Calculated properties

rutile TiO$_{2}$ (space group No. 136), point defect B$_{\mathrm{i}}$ by r²SCAN with HSE06 band edges (remark: further charges may be stable) -> number of singly occupied orbitals in the +3 charge state 0.00, number of singly occupied orbitals in the +2 charge state 1
antifluorite Mg2Ge (space group Fm-3m), Co on Mg's site by r²SCAN with HSE06 band edges -> number of singly occupied orbitals in the 0 charge state 3, number of singly occupied orbitals in the -1 charge state 2
CsSb(PO$_{4}$)$_{2}$ (space group No. 147), point defect V$_{\mathrm{O}}$, site 2d at 1/3 2/3 0.15 by r²SCAN with HSE06 band edges (remark: further charges may be stable) -> number of singly occupied orbitals in the +2 charge state 0.00, number of singly occupied orbitals in the +1 charge state 1, number of singly occupied orbitals in the 0 charge state 0.00
Sr$_{2}$NbN$_{3}$ (space group No. 15), point defect N$_{\mathrm{i}}$ by r²SCAN with HSE06 band edges (remark: further charges may be stable) -> number of singly occupied orbitals in the +3 charge state 0.00, number of singly occupied orbitals in the +1 charge state 0.00, number of singly occupied orbitals in the 0 charge state 1, number of singly occupied orbitals in the -1 charge state 0.00, number of singly occupied orbitals in the -3 charge state 0.00